Simulation summary

aqueous equilibrium [Cu(C6H5O7)(H2O)3]⁻ ⇌ [Cu(C6H5O7)(OH)(H2O)]²⁻ + H2O + H⁺, ligand, in any protonation state: citrate by ωB97M-V/SMD//B3LYP-D4 with no outer waters and a literature proton hydration energy (remark: this method missed its lab check; the method's mean absolute error on like measurements is 4.1 log units) => pKa at 25 °C 7.7, standard Gibbs energy of reaction at 25 °C 44.0 kJ/mol